Relaxed structures from a DFT study of ZrCp(NMe2)3 adsorbed on TiN(111), with a full layer of NH in the places of the next N

They can include metastable forms and reference structures, such as a clean host or a free molecule. Learned potentials proposed many of the starting structures, and made any amorphous part.

A slab (C11H42N79O19Ti76Zr), relaxed in r2SCAN+rVV10 with the first 76 atoms held:
228
Lattice="13.0203 0 0 -6.5102 11.2759 0 0 0 34" pbc="T T F"
O 1.713 0.198 5
O 6.853 0.791 5
O 11.992 1.385 5
O 4.112 1.978 5
O 9.251 2.572 5
O 1.371 3.165 5
O 6.51 3.759 5
O -1.371 4.352 5
O 3.769 4.946 5
O 8.909 5.539 5
O 1.028 6.133 5
O 6.168 6.726 5
O -1.713 7.319 5
O 3.426 7.913 5
O -4.454 8.506 5
O 0.685 9.1 5
O 5.825 9.693 5
O -2.056 10.287 5
O 3.084 10.88 5
Ti 3.426 0.396 5.95
Ti 8.566 0.989 5.95
Ti 0.685 1.583 5.95
Ti 5.825 2.176 5.95
Ti 10.964 2.769 5.95
Ti 3.084 3.363 5.95
Ti 8.223 3.957 5.95
Ti 0.343 4.55 5.95
Ti 5.482 5.143 5.95
Ti -2.398 5.737 5.95
Ti 2.741 6.33 5.95
Ti 7.881 6.924 5.95
Ti 0 7.517 5.95
Ti 5.14 8.111 5.95
Ti -2.741 8.704 5.95
Ti 2.398 9.298 5.95
Ti -5.482 9.891 5.95
Ti -0.343 10.485 5.95
Ti 4.797 11.078 5.95
N 0 0 7.17
N 5.14 0.594 7.17
N 10.279 1.187 7.17
N 2.398 1.78 7.17
N 7.538 2.374 7.17
N -0.343 2.967 7.17
N 4.797 3.561 7.17
N 9.937 4.154 7.17
N 2.056 4.748 7.17
N 7.195 5.341 7.17
N -0.685 5.935 7.17
N 4.454 6.528 7.17
N -3.426 7.122 7.17
N 1.713 7.715 7.17
N 6.853 8.309 7.17
N -1.028 8.902 7.17
N 4.112 9.495 7.17
N -3.769 10.089 7.17
N 1.371 10.682 7.17
Ti 1.713 0.198 8.389
Ti 6.853 0.791 8.389
Ti 11.992 1.385 8.389
Ti 4.112 1.978 8.389
Ti 9.251 2.572 8.389
Ti 1.371 3.165 8.389
Ti 6.51 3.759 8.389
Ti -1.371 4.352 8.389
Ti 3.769 4.946 8.389
Ti 8.909 5.539 8.389
Ti 1.028 6.133 8.389
Ti 6.168 6.726 8.389
Ti -1.713 7.319 8.389
Ti 3.426 7.913 8.389
Ti -4.454 8.506 8.389
Ti 0.685 9.1 8.389
Ti 5.825 9.693 8.389
Ti -2.056 10.287 8.389
Ti 3.084 10.88 8.389
N 3.428 0.396 9.611
N 8.567 0.99 9.61
N 0.686 1.583 9.61
N 5.824 2.176 9.61
N 10.964 2.77 9.609
N 3.085 3.363 9.61
N 8.224 3.956 9.61
N 0.343 4.551 9.609
N 5.482 5.144 9.609
N -2.398 5.737 9.609
N 2.743 6.332 9.609
N 7.882 6.924 9.609
N 0.002 7.518 9.609
N 5.141 8.111 9.61
N -2.74 8.705 9.61
N 2.4 9.298 9.609
N -5.481 9.892 9.61
N -0.343 10.486 9.61
N 4.798 11.079 9.61
Ti 0.003 0 10.836
Ti 5.142 0.593 10.836
Ti 10.282 1.187 10.834
Ti 2.403 1.78 10.832
Ti 7.537 2.374 10.829
Ti -0.344 2.968 10.829
Ti 4.799 3.562 10.835
Ti 9.939 4.154 10.832
Ti 2.06 4.752 10.826
Ti 7.198 5.342 10.829
Ti -0.686 5.937 10.833
Ti 4.456 6.529 10.832
Ti -3.425 7.122 10.83
Ti 1.716 7.716 10.832
Ti 6.856 8.307 10.829
Ti -1.023 8.901 10.829
Ti 4.116 9.498 10.828
Ti -3.766 10.091 10.834
Ti 1.373 10.684 10.83
N 9.253 2.572 12.049
N 1.373 3.166 12.04
N 6.51 3.758 12.05
N 8.91 5.54 12.05
N 1.032 6.136 12.049
N 6.17 6.727 12.049
N 3.429 7.913 12.049
N -4.454 8.505 12.048
N 0.685 9.101 12.049
N 3.086 10.882 12.049
N 1.718 0.198 12.055
N 6.852 0.793 12.051
N 11.991 1.387 12.054
N 4.111 1.977 12.057
N -1.373 4.351 12.051
N 3.768 4.948 12.052
N -1.711 7.318 12.05
N 5.825 9.693 12.05
N -2.056 10.29 12.052
Ti 3.42 0.402 13.308
Ti 8.562 0.992 13.278
Ti 0.684 1.58 13.275
Ti 5.823 2.177 13.289
Ti 10.971 2.771 13.297
Ti 3.085 3.369 13.283
Ti 8.22 3.956 13.273
Ti 0.346 4.553 13.262
Ti 5.486 5.147 13.278
Ti -2.397 5.733 13.289
Ti 2.744 6.326 13.293
Ti 7.883 6.924 13.284
Ti 0.005 7.518 13.287
Ti 5.142 8.116 13.281
Ti -2.734 8.699 13.271
Ti 2.402 9.303 13.271
Ti -5.478 9.889 13.28
Ti -0.341 10.483 13.282
Ti 4.795 11.082 13.29
N -0.001 0 14.35
N -0.332 2.971 14.347
N -0.683 5.93 14.345
N 5.141 0.592 14.361
N 10.276 1.188 14.359
N 2.392 1.79 14.357
N 7.54 2.375 14.356
N 4.799 3.565 14.353
N 9.935 4.154 14.357
N 2.052 4.743 14.355
N 7.197 5.341 14.353
N 4.459 6.531 14.353
N -3.424 7.122 14.355
N 1.718 7.718 14.35
N 6.856 8.309 14.356
N -1.026 8.9 14.356
N 4.111 9.496 14.356
N -3.767 10.082 14.351
N 1.372 10.682 14.351
H 5.164 0.569 15.375
H 10.221 1.19 15.372
H 2.312 1.908 15.363
H 7.543 2.374 15.37
H -0.24 3.017 15.355
H 4.795 3.587 15.368
H 9.85 4.125 15.367
H 1.966 4.724 15.368
H 7.2 5.332 15.368
H -0.655 5.915 15.358
H 4.507 6.529 15.366
H -3.421 7.119 15.37
H 1.773 7.784 15.36
H 6.858 8.304 15.371
H -1.024 8.897 15.371
H 4.111 9.493 15.37
H -3.729 9.986 15.36
H 1.38 10.682 15.366
H -6.472 11.242 15.362
H 2.19 0.195 16.508
H 2.858 6.222 16.721
H 0.58 6.961 16.692
H 11.995 1.611 16.778
H 3.98 1.921 16.805
H -1.603 4.214 16.826
H 0.747 0.273 17.523
C 1.82 0.459 17.508
C -1.118 2.217 17.669
C -1.432 3.594 17.695
C 2.678 5.769 17.707
H -0.626 6.2 17.736
C 0.425 6.48 17.669
N 2.123 1.836 17.841
C 3.565 2.029 17.82
H 3.374 4.934 17.812
N 1.296 5.337 17.844
H 3.841 3.017 18.195
H -4.218 11.042 18.225
H 0.616 7.249 18.437
H 4.071 1.292 18.463
H 2.943 6.517 18.472
Zr 0.982 3.415 18.584
C -0.924 1.788 19.005
C -1.436 4.016 19.048
H 12.363 0.79 19.323
H -1.63 5.016 19.405
C -1.126 2.898 19.858
N 1.976 3.664 20.381
H 1.606 5.722 20.541
H 2.463 1.634 20.591
H -1.047 2.896 20.935
C 2.431 2.55 21.186
C 1.938 4.884 21.158
H 3.441 2.732 21.582
H 2.933 5.131 21.56
H 1.257 4.806 22.021
H 1.775 2.37 22.054

A slab (C11H42N79O19Ti76Zr), relaxed in r2SCAN+rVV10 with the first 76 atoms held:
228
Lattice="13.0203 0 0 -6.5102 11.2759 0 0 0 34" pbc="T T F"
O 1.713 0.198 5
O 6.853 0.791 5
O 11.992 1.385 5
O 4.112 1.978 5
O 9.251 2.572 5
O 1.371 3.165 5
O 6.51 3.759 5
O -1.371 4.352 5
O 3.769 4.946 5
O 8.909 5.539 5
O 1.028 6.133 5
O 6.168 6.726 5
O -1.713 7.319 5
O 3.426 7.913 5
O -4.454 8.506 5
O 0.685 9.1 5
O 5.825 9.693 5
O -2.056 10.287 5
O 3.084 10.88 5
Ti 3.426 0.396 5.95
Ti 8.566 0.989 5.95
Ti 0.685 1.583 5.95
Ti 5.825 2.176 5.95
Ti 10.964 2.769 5.95
Ti 3.084 3.363 5.95
Ti 8.223 3.957 5.95
Ti 0.343 4.55 5.95
Ti 5.482 5.143 5.95
Ti -2.398 5.737 5.95
Ti 2.741 6.33 5.95
Ti 7.881 6.924 5.95
Ti 0 7.517 5.95
Ti 5.14 8.111 5.95
Ti -2.741 8.704 5.95
Ti 2.398 9.298 5.95
Ti -5.482 9.891 5.95
Ti -0.343 10.485 5.95
Ti 4.797 11.078 5.95
N 0 0 7.17
N 5.14 0.594 7.17
N 10.279 1.187 7.17
N 2.398 1.78 7.17
N 7.538 2.374 7.17
N -0.343 2.967 7.17
N 4.797 3.561 7.17
N 9.937 4.154 7.17
N 2.056 4.748 7.17
N 7.195 5.341 7.17
N -0.685 5.935 7.17
N 4.454 6.528 7.17
N -3.426 7.122 7.17
N 1.713 7.715 7.17
N 6.853 8.309 7.17
N -1.028 8.902 7.17
N 4.112 9.495 7.17
N -3.769 10.089 7.17
N 1.371 10.682 7.17
Ti 1.713 0.198 8.389
Ti 6.853 0.791 8.389
Ti 11.992 1.385 8.389
Ti 4.112 1.978 8.389
Ti 9.251 2.572 8.389
Ti 1.371 3.165 8.389
Ti 6.51 3.759 8.389
Ti -1.371 4.352 8.389
Ti 3.769 4.946 8.389
Ti 8.909 5.539 8.389
Ti 1.028 6.133 8.389
Ti 6.168 6.726 8.389
Ti -1.713 7.319 8.389
Ti 3.426 7.913 8.389
Ti -4.454 8.506 8.389
Ti 0.685 9.1 8.389
Ti 5.825 9.693 8.389
Ti -2.056 10.287 8.389
Ti 3.084 10.88 8.389
N 3.427 0.396 9.609
N 8.567 0.989 9.61
N 0.686 1.583 9.61
N 5.826 2.175 9.608
N 10.966 2.769 9.61
N 3.084 3.364 9.61
N 8.225 3.956 9.608
N 0.344 4.549 9.61
N 5.483 5.144 9.609
N -2.398 5.736 9.609
N 2.742 6.331 9.61
N 7.881 6.924 9.609
N 0.001 7.518 9.609
N 5.14 8.111 9.61
N -2.742 8.705 9.609
N 2.4 9.298 9.61
N -5.482 9.892 9.61
N -0.342 10.486 9.61
N 4.797 11.078 9.61
Ti 0.001 0.002 10.83
Ti 5.141 0.594 10.834
Ti 10.28 1.186 10.831
Ti 2.401 1.781 10.83
Ti 7.541 2.376 10.829
Ti -0.34 2.968 10.837
Ti 4.801 3.558 10.826
Ti 9.939 4.154 10.832
Ti 2.057 4.749 10.833
Ti 7.199 5.34 10.829
Ti -0.683 5.931 10.829
Ti 4.456 6.529 10.832
Ti -3.425 7.122 10.83
Ti 1.718 7.715 10.833
Ti 6.855 8.309 10.83
Ti -1.029 8.906 10.827
Ti 4.114 9.495 10.837
Ti -3.767 10.089 10.835
Ti 1.372 10.682 10.832
N 1.713 0.2 12.05
N 4.112 1.978 12.048
N 9.252 2.57 12.05
N 6.512 3.757 12.047
N 3.769 4.947 12.047
N 8.91 5.538 12.049
N 6.17 6.727 12.048
N -1.717 7.32 12.042
N 0.686 9.104 12.047
N 6.854 0.789 12.05
N 11.994 1.384 12.051
N 1.371 3.167 12.053
N -1.367 4.352 12.054
N 1.031 6.129 12.05
N 3.426 7.913 12.057
N -4.454 8.505 12.052
N 5.826 9.693 12.05
N -2.055 10.285 12.055
N 3.083 10.88 12.053
Ti 3.43 0.397 13.281
Ti 8.567 0.988 13.285
Ti 0.69 1.582 13.286
Ti 5.829 2.178 13.276
Ti 10.969 2.769 13.28
Ti 3.088 3.361 13.274
Ti 8.224 3.955 13.28
Ti 0.345 4.553 13.301
Ti 5.486 5.139 13.272
Ti -2.398 5.731 13.281
Ti 2.74 6.339 13.295
Ti 7.882 6.923 13.284
Ti 0 7.52 13.253
Ti 5.138 8.109 13.286
Ti -2.741 8.705 13.291
Ti 2.4 9.299 13.293
Ti -5.487 9.89 13.279
Ti -0.347 10.479 13.294
Ti 4.799 11.083 13.282
N -0.686 5.943 14.344
N 4.46 6.522 14.349
N 1.705 7.718 14.35
N -3.772 10.09 14.35
N 0.002 -0.001 14.357
N 5.142 0.597 14.353
N 10.281 1.188 14.356
N 2.403 1.779 14.356
N 7.539 2.373 14.355
N -0.34 2.966 14.359
N 4.798 3.562 14.352
N 9.936 4.153 14.354
N 2.061 4.749 14.36
N 7.195 5.34 14.352
N -3.422 7.117 14.352
N 6.853 8.307 14.357
N -1.026 8.893 14.353
N 4.115 9.497 14.356
N 1.369 10.682 14.361
H 0.002 0 15.371
H 5.162 0.636 15.366
H 10.285 1.188 15.371
H 2.406 1.784 15.37
H 7.54 2.372 15.37
H -0.356 2.952 15.374
H 4.812 3.553 15.366
H 9.924 4.098 15.367
H 2.164 4.718 15.368
H 7.198 5.332 15.367
H -0.689 6.05 15.351
H 4.514 6.472 15.36
H -3.407 7.095 15.364
H 1.595 7.744 15.36
H 6.854 8.307 15.371
H -1.025 8.794 15.364
H 4.14 9.513 15.37
H -3.809 10.138 15.362
H 1.344 10.688 15.375
H 3.342 7.566 16.582
H -1.976 10.295 16.643
H 0.549 4.936 16.699
H -3.626 8.585 16.757
H -2.063 5.414 16.937
H 2.437 9.758 17.033
H 2.559 6.122 17.225
C 2.855 7.142 17.471
C 0.023 5.09 17.632
C -1.59 9.976 17.622
H -0.525 10.225 17.638
C -3.219 8.259 17.726
C -1.362 5.337 17.757
H -3.411 7.191 17.829
N -1.807 8.554 17.835
N 1.717 7.945 17.87
C 2.144 9.329 18.004
H 3.615 7.099 18.27
H 1.356 9.953 18.433
H -2.087 10.583 18.396
H -3.799 8.781 18.505
Zr -0.189 7.487 18.586
H 3.015 9.411 18.674
C 0.586 5.09 18.932
C -1.656 5.493 19.133
H 1.628 4.941 19.174
H -2.626 5.707 19.558
C -0.452 5.334 19.86
N -0.06 8.473 20.4
H -2.062 9.083 20.508
H 1.958 7.959 20.662
H -0.345 5.401 20.933
C 1.112 8.344 21.238
C -1.187 8.977 21.152
H -0.965 9.963 21.59
H 1.409 9.315 21.662
H -1.458 8.312 21.989
H 0.943 7.662 22.088
